DFT results

Crystal & Symmetry & Functional & Bulk elastic modulus [GPa] \\
\hline
LaB$_{2}$C$_{2}$ & P4/mbm, tetragonal & DFT-r2SCAN & 169 \\
TcIn$_{14}$MgO$_{24}$ & P1, triclinic & DFT-r2SCAN & 167 \\
Na2Sc2SnS6 & C2/m & DFT-r2SCAN & 43 \\
TiGe$_{2}$O$_{6}$ & C2/c, monoclinic & DFT-PBEsol & 88 \\